Sc₆AlBi₂ (space group P-62m) was studied in r²SCAN, where its ε_1 at 633 nm equals 1.1 and its ε_2 at 633 nm equals 17.
Within r2SCAN+U+rVV10, Cs₃Mo₂Cl₉ (space group P6₃/mmc) is found to have a m_e* in the ab plane of 3.2 m₀ and an electron mass parallel to the c-axis of 42 m₀.
Within r²SCAN, FeCo₆Rh (space group Amm2) is found to have a number of 3d electrons per iron atom in filled states of 6.6, a centroid of the occupied Fe 3d PDOS (E_F = 0) of -3.14 eV, a number of 3d electrons per cobalt atom in filled states of 7.7, a centroid of the occupied Co 3d PDOS (E_F = 0) of -2.84 eV, a number of 4d electrons per rhodium atom in filled states of 8.4 and a centroid of the occupied Rh 4d PDOS (E_F = 0) of -3.22 eV.
Within r2SCAN+rVV10, BaAuScSe₃ (space group Cmcm) is found to have an energy spacing of the two uppermost valence bands of 0.06 eV.
Ba₂FeAs₂O₆ (space group C2/m) was studied in r2SCAN+U, where its number of 5p electrons per barium atom in filled states equals 5.9, its band center ε_5p − E_VBM of occupied Ba states equals -12.21 eV, its number of 3d electrons per iron atom in filled states equals 6.2, its band center ε_3d − E_VBM of occupied Fe states equals -3.42 eV, its number of 4s electrons per arsenic atom in filled states equals 1.2 and its band center ε_4s − E_VBM of occupied As states equals -8.13 eV.
Within r²SCAN, HfZrC (space group C2/m) is found to have a ⟨ε_2^inter⟩ (800–2500 nm) of 23.
Within r²SCAN, Cu₆Zn₂Ge (space group P-1) is found to have an ε_1 at 633 nm of -17 and an ε_2 at 633 nm of 12.
Within r2SCAN+rVV10, RbMnThS₄ (space group P-1) is found to have a formation energy per atom of -1.60 eV atom⁻¹.